| Compound | Space group | Case | Functional | Remark | E_vac − EF [eV] | experiment |
|---|---|---|---|---|---|---|
| Ta5Ru(110) surface | P4/mmm | 4.5 Å film | MS-PBEl | - | 4.38 | - |
| MgRuGa | - | slab model of the (100) surface, about 10 Å thick (on the ordered crystal's own axes), with In for the outermost Ga | N12 | - | 3.84 | - |
| Au2AgCuIn(11-20) surface | R3m | 8.9 Å film | DFT (r2SCAN) | - | 4.36 | - |
| UAsS(100) surface | P4/nmm | 9.5 Å film | DFT-LDA | - | 3.94 | - |
| TaPt(110) surface | P4/mmm | 17.8 Å film | DFT-LDA | - | 4.43 | - |
| W(110) surface | Pm-3n | 15.1 Å film | r²SCAN+D3(BJ) | - | 4.69 | W (Im-3m): work function = 5.25 eV ((110) face, clean surface) |
| V8Au(110) surface | I4/mmm | 6.3 Å film | HISS | - | 4.59 | - |
| Fe3Co2Pt4Ni(110) surface | Pmm2 | 8.6 Å film | DFT (r2SCAN) | - | 4.94 | - |
| HgBiAs(11-20) surface | P3m1 | 6.1 Å film | DFT (PBEsol) | doubtful | 4.09 | - |
| Sr2PdAg | P21/m | (010) surface, 6.9 Å film | hybrid DFT (HSE06) | - | 2.83 | - |
| Sr2Pd(100) surface | I4/mcm | 11.1 Å film | DFT (PBEsol) | - | 2.42 | - |
| Ir3B2 | Fdd2 | (010) surface, 9.0 Å film | DFT-LDA | - | 5.51 | - |